Simulation summary

crystal  symmetry  system  method  remark  surface energy [J/m²]
Cd5SSe2Te2 (11-20)  R3m  slab thickness = 6.7 Å  GGA-PBE  -  0.2
BaPSe3 (0 1 0)  P21/c  slab thickness = 16.3 Å  GGA-PBEsol  doubtful: it includes the strain energy of another functional's geometry  0.5
SnGeO4  Cmmm  (010) surface, 9.8 Å film  DFT-LDA  doubtful: it includes the strain energy of another functional's geometry  1.4
iron trigallide (0 0 1)  P42/mnm  slab thickness = 9.7 Å  GGA-PBEsol  -  1.9